DFT results

When an O atom (neighbours Zn at 1.91 Å (which has 4 O), In at 2.03 Å (4 O), In at 2.12 Å (5 O)) in amorphous InGaZnO_x (In/Ga/Zn molar ratio 3/1/2) (defect-free, quenched sample 3) is calculated with r²SCAN ΔSCF (remark: not checked against measurements; a learned potential made the glass), the O 1s BE shift vs. mean O BE of the defect-free film is -0.04 eV.
We ran r2SCAN on an In atom (neighbours O at 2.04, 2.05, 2.17, 2.35 and 2.52 Å; nearest metal Zn at 3.05 Å; 2.82 Å from the defect) at an O vacancy (charge +1; the missing O was bonded to 3 In and 1 Ga; nearest metals Ga at 2.2 Å, In at 2.3 Å, In at 2.4 Å, In at 2.8 Å and In at 3.0 Å) in reduced-density amorphous InGaZnO₄ (ρ = 5.53 g cm⁻³) (remark: a learned potential made the glass; this form is never the stable one in HSE06) and found that its s-channel spin population in the atom's projector augmented-wave sphere is 0.001 electrons, its spin-up minus spin-down p occupancy of the atom's PAW sphere is 0.008 electrons and its n_d↑ − n_d↓ in the atom's PAW sphere is 0.008 electrons.
We ran r²SCAN+rVV10//rev-vdW-DF2 on the reaction MoCp(CO)(NO)* → MoCp(NO)* + CO* on Mo(111) (remark: the same calculation in rev-vdW-DF2 missed its lab check; a reactant or product has no intact minimum; further bonds break past the saddle) and found that its activation barrier relative to the adsorbed reactant is 0.06 eV.
We ran r²SCAN+rVV10 on C on Se's site in free-standing monolayer WSe2 (2H) under 2% biaxial tension (remark: a lower bound, as the guest's own compounds aren't counted; not checked against measurements) and found that its neutral formation energy, W-rich, with C from graphite is 2.39 eV and its neutral formation energy, Se-rich, with C from graphite is 3.19 eV.
We ran HSE06 + Boltzmann transport with a constant mean free path on tetragonal Mo2B (I4/mcm) (r2SCAN structure) (remark: not checked against measurements; the lattice has imaginary phonons at 295 K in one or more functionals) and found that its transverse orbital magnetoresistance Δρ/ρ at Bλ = 100 T nm (averaged over three axes) is 2.0 %, its transverse orbital magnetoresistance Δρ/ρ at Bλ = 1000 T nm (averaged over three axes) is 48 %, its relative resistivity change from orbital motion in a longitudinal magnetic field, averaged over three axes at Bℓ = 100 T nm is 0.91 % and its relative resistivity change from orbital motion in a longitudinal magnetic field, averaged over three axes at Bℓ = 1000 T nm is 16 %.
When H at an interstitial site in amorphous Ga-Zn oxide (Ga:Zn = 1:2 at. ratio) (mean over sites) is calculated with HISS (remark: a learned potential made the glass; not checked against measurements; in r2SCAN it would probably ionise first at some sites; a larger cell would probably lower r2SCAN's barrier at some sites), the lowest saddle-point energy relative to the metal-bound H state for a single hop to a hydroxyl, q = -1 is 1.53 eV.
When gaseous CuCl(OH)⁺ (triplet, cation of: chloro(hydroxo)copper) is calculated with r²SCAN-D4//ωB97X-D3(BJ) (remark: the singlet is spin-contaminated, so the true gap is probably about twice this; a ground state's spin is unsure), the ΔE(triplet → singlet) excluding zero-point energy is 0.20 eV.
When a free-standing (100) slab of polar orthorhombic (Pca21) ZrO₂ with 4 cation layers (polar axis c, with 2 × (O replaced by 2 F) on each face per 26 Å² cell) is calculated with HSE06 on r²SCAN+rVV10 geometries (remark: not checked against measurements; the k-mesh can miss a band edge), the average ionization potential of the two surfaces is 10.45 eV, the electron affinity averaged over both surfaces is 4.67 eV and the calculated E_g (counting any surface states) is 5.78 eV.
When the electron-impact fragmentation of AlF(NH₂) gas into the positive ion AlF⁺ and the negative ion NH₂⁻ is calculated with CCSD(T)//ωB97X-D3(BJ) (remark: not checked against measurements), the thermodynamic energy threshold E_thr at 0 K is 11.27 eV.
When the gas-phase reaction Si(OCH3)3(CH2CH2CH3) + HOSiH2OSiH2OH → Si(OCH3)2(CH2CH2CH3)(OSiH2OSiH2OH) + CH3OH (second reactant: a molecular model of a pair of neighbouring silanols; surface modeled: silica) is calculated with transition-state theory with Eckart tunneling on PW6B95-D3(BJ)//ωB97X-D3(BJ) (remark: not checked against measurements; a proton relay through the neighboring OH wasn't searched, and can be far lower), the log10 of the bimolecular rate constant in cm³/(molecule·s) at 100 °C (high-pressure limit) is -25.8, the log10 of the bimolecular rate constant in cm³/(molecule·s) at 200 °C (high-pressure limit) is -24.1, the log10 of the bimolecular rate constant in cm³/(molecule·s) at 300 °C (high-pressure limit) is -22.9 and the log10 of the bimolecular rate constant in cm³/(molecule·s) at 400 °C (high-pressure limit) is -22.0.
When tricarbonyl(trimethylenemethane)ruthenium adsorbed on a full inhibitor layer of butanethiol (bound by BuSH → C4H9S* + ½ H2; 5.7 per nm²) on clean (0001) facet of Ru (1.57 nm² cell) is calculated with optB88-vdW//r²SCAN+rVV10 (remark: not checked against measurements), the molecular adsorption energy (negative if bound) is -0.50 eV.
When the removal of one surface atom as SiCl2(g) on silicon (111) surface, fully chlorine-terminated with one Cl per top Si atom, after adsorbing 6.9 Cl per nm² (1.15 nm² cell) is calculated with rev-vdW-DF2//r²SCAN+rVV10 (remark: not checked against measurements; a rebuilt layer, which a real surface needn't reach; an upper bound), the energy cost of removal at the easiest site found, with any ligands abstracted from the surface is 1.46 eV.
When cyclo-CH(SiCl)CHCHCHCH adsorbed on the Ni/Si-terminated NiSi(111) surface is calculated with rev-vdW-DF2, the shortest Si–Ni bond length between adsorbate and surface is 2.25 angstrom, the shortest bond from adsorbate Si to surface Si is 2.39 angstrom, the shortest C–Si bond length between adsorbate and surface is 1.92 angstrom, the shortest C–Ni bond length between adsorbate and surface is 2.09 angstrom, the Cl-Si bond length of the adsorbed species is 2.09 angstrom and the Si-C bond length of the adsorbed species is 1.93 angstrom.
We ran r2SCAN on an O atom (neighbours Ga at 1.82 Å (which has 4 O), Zn at 2.05 Å (4 O), Zn at 2.12 Å (5 O), In at 2.18 Å (5 O); 2.57 Å from the defect) at an O vacancy (charge 0; the missing O was bonded to 2 In and 1 Ga; nearest metals In at 1.7 Å, In at 1.8 Å, Ga at 2.4 Å, In at 3.0 Å and Ga at 3.4 Å) in amorphous InGaZnO_x (In/Ga/Zn molar ratio 3/2/1) (remark: such values missed their lab check; a learned potential made the glass; the sign means little, as η is near 1) and found that its ¹⁷O NMR quadrupolar coupling parameter C_Q is 2.40 MHz and its EFG asymmetry parameter η is 0.98.
We ran DD-PBE0 on the O-site N dopant in amorphous InGaZnO (In/Ga/Zn = 5/1/3) (at an O site originally bonded to Ga at 1.79 Å, Zn at 1.88 Å, In at 2.10 Å) (remark: a learned potential made the glass; not checked against measurements, and a related check on crystals missed; a single hole may be bound too weakly; one site in one model) and found that its effective U of the defect is 0.13 eV.
When Al(C2H5)Cp adsorbed on Al-terminated θ-CuAl2(001) is calculated with rev-vdW-DF2 (remark: a bond is so stretched that an adsorbate may be little more than its pieces), the ΔWF on adsorption, 1.46 nm² per adsorbate is -0.14 eV and the ω_max of the adsorbate (harmonic) is 3089 cm⁻¹.
When the vacancy–iron complex (Va_N–Fe_Ga) in GaN (charge +1, spin 5/2, about Cs symmetry, nucleus: Fe with 3 N at 1.93 to 1.94 Å, part of the defect and with the most spin) is calculated with DD-PBE0 on HSE06 geometries (remark: transition-metal guests' couplings missed their lab check; the orbital term is left out, and may be large), the A_iso(⁵⁷Fe) is -10.5 MHz and the ⁵⁷Fe dipolar hyperfine parameter A_dip (A∥ = A_iso + 2A_dip) is -0.90 MHz.
When V adatom on a free-standing 1H-MoS₂ monolayer containing a single top-layer S vacancy is calculated with rev-vdW-DF2 on r²SCAN+rVV10 geometries (remark: the same calculation in r2SCAN+rVV10 missed its lab check), the binding energy at the most stable site, relative to the free atom (positive = bound) is 4.34 eV, the saddle-point energy for permeation relative to the free atom is -1.25 eV, the most favorable site energy, adatom on the perfect sheet as reference is -1.69 eV and the energy at the top of the pass-through path measured from the adatom state on the pristine monolayer is 1.41 eV.
When polar orthorhombic (Pca21) Hf0.25Zr0.75O2 with Ge on 6.25% of the cation sites (stress-free, one quasi-random Zr23Hf7Ge2O64 cell, uniform polarization reversal through the tetragonal structure) is calculated with PBEsol (remark: not checked against measurements), the switching barrier E_b is 24.5 meV per formula unit, the energy difference between the reversed and initial states at fixed dopant positions is 8.4 meV per formula unit and the P_s along c (ΔP/2) is 45.6 μC cm⁻².
We ran a collision-limit estimate on ωB97M-V//PBE0-D3(BJ) on the gas-phase reaction PCl2(NEt2) → PCl2 + NEt2 (remark: not checked against measurements) and found that its maximum possible log10 k∞ at 200 °C, k∞ in s⁻¹ is -13.9, its maximum possible log10 k∞ at 300 °C, k∞ in s⁻¹ is -8.0 and its maximum possible log10 k∞ at 400 °C, k∞ in s⁻¹ is -3.9.
When the sixth transition state in the aqueous cleavage of the Si-N bond of Si(NH2)3-N(SiH3)2 (a cluster model of silicon nitride) by H2SO4 (3 further explicit waters, etchant at 1 mol/L, its parts already together, associative path; at this point: Si-N breaks) is calculated with ωB97M-V/SMD//B3LYP-D4, the Si-N Wiberg bond order (bond to the leaving group) is 0.16, the IAO-derived charge of the silicon center is 1.75 e and the charge of the departing N atom in the intrinsic atomic orbital basis is -1.13 e.
We ran RPBE ΔSCF on r²SCAN+rVV10 geometries on a surface Co atom (bonded to 9 Co, and to C of the adsorbate; 0.1 Å above the adsorbate-free surface's top heavy atom; one of 2 alike) beside reacted AlEt3 (split into C4H10Al (on Co) and C2H5 (on Co)) on bare Co(0001) (coverage 1.19 per nm²) (remark: its lab check passed, but had no case like this; other products may be lower; about the mean of a spin-split line) and found that its Co 2p3/2 binding energy shift relative to the substrate peak is -0.12 eV.
When an ordered monolayer of the carboxylic acid C9H18O2 (R-COOH → RCOO* + ½ H2, R = octyl) on clean Cu(111) single-crystal surface is calculated with rev-vdW-DF2 (remark: this kind of calculation missed its lab check), the coverage Γ of lowest E per molecule (tested at 3.64, 4.55 and 5.21) is 4.55 molecules/nm².
When Rh thermal ALD on Rh(211) with Rh(CH₂CHCH₂)(CO)₂ as the precursor and HCOOH as the co-reactant (doses: 10 Pa for 2 s then 100 Pa for 10 s, with 5 s purges) is calculated with a mean-field microkinetic model on r²SCAN+rVV10//rev-vdW-DF2 (worse than guessing on published processes) (remark: this model missed its lab check; every site acts as a step edge in the model; the precursor already loosens a ligand as it lands; the model has no sink for the precursor's carbon, so any that stays limits growth; the slab's lower magnetic state isn't used; self-limited growth, with solid C favoured; not yet steady), the net growth per cycle (GPC) of Rh at 200 °C is 0.18 atoms/nm².